Calculated properties

At the hybrid DFT (HSE06) level, K2NiSnSe4 (I4/mcm) shows a theoretical bandgap of 2.29 eV. According to r²SCAN+rVV10, Ag2CdSiTeSe3(111) surface (Cm) has a surface energy of 0.42 J/m².